Computed values

* trigonal FeAl6Ge2 (P31m, No. 157), substitutional As on the Ge site, 1 in 12: r2SCAN+SOC (remark: doubtful: the cells may differ in a second way, such as a distortion that only some of them made, so their differences needn't come from the stated change) mean density of states in a window of roughly ±0.4 eV centred on EF 0.262 states/eV per atom
* monoclinic Pt7Ag5 (P2/m, No. 10), substitutional Pd on the Ag site (next to 5 Ag and 7 Pt), 1 in 10: DFT-PBEsol mean density of states in a window of roughly ±0.4 eV centred on EF 0.896 states/eV per atom
* orthorhombic NbTi5Si6 (Immm, No. 71), neutral Ti vacancy (site 2 of 3), 24-atom cell: HSEsol mean density of states in a window of roughly ±0.4 eV centred on EF 0.438 states/eV per atom
* CaY3 (P63/mmc), Ba substituting for Ca, 1 in 6: r2SCAN+SOC mean density of states in a window of roughly ±0.4 eV centred on EF 1.729 states/eV per atom
* tetragonal PtAl5 (I4/mcm, No. 140), substitutional Au on the Pt site, 1 in 4: DFT-PBEsol (remark: doubtful) mean density of states in a window of roughly ±0.4 eV centred on EF 0.228 states/eV per atom
* Fe7Al4Ge6 (Im-3m), Co substituting for Fe (6-fold site), 1 in 14: DFT-PBEsol mean density of states in a window of roughly ±0.4 eV centred on EF 0.601 states/eV per atom, spin polarisation of the electronic states near the Fermi level -63.85 %, total spin moment per cell 16.16 Bohr magnetons, largest on-site spin moment 1.521 Bohr magnetons
* Hf6VCN6 (I4/mmm), W substituting for Hf (site 3 of 3), 16.7% W: DFT-PBEsol mean density of states in a window of roughly ±0.4 eV centred on EF 0.433 states/eV per atom
* orthorhombic V4GaC2 (Cmcm, No. 63): DFT-HSE06 mean density of states in a window of roughly ±0.4 eV centred on EF 0.418 states/eV per atom
* trigonal TiV2MoN4 (P3m1, No. 156), neutral Mo vacancy, 32-atom cell: DFT (LDA) mean density of states in a window of roughly ±0.4 eV centred on EF 0.499 states/eV per atom
* tetragonal Au7CuAl2 (I4/mmm, No. 139), neutral Al vacancy, 30-atom cell: DFT-r2SCAN mean density of states in a window of roughly ±0.4 eV centred on EF 0.307 states/eV per atom
* L21 MnCo2Al, substitutional Cd on the Al site, 1 in 8: DFT-r2SCAN mean density of states in a window of roughly ±0.4 eV centred on EF 0.745 states/eV per atom, spin polarisation of the electronic states near the Fermi level -2.06 %, total spin moment per cell 37.08 Bohr magnetons, largest on-site spin moment 3.091 Bohr magnetons
* monoclinic TaW2S5Se (Cm, No. 8), substitutional P on the S site (site 3 of 3), 5% P: HSE06+D3(BJ) (remark: doubtful: this method may have relaxed the cell to another structure than the given one) mean density of states in a window of roughly ±0.4 eV centred on EF 0.259 states/eV per atom